BrCl (space group Cmcm, no. 63), biaxially strained by +0.5% in the (100) plane
functional: HSE06+D3
distance from chlorine to the furthest atom in its first coordination sphere: 2.373 Å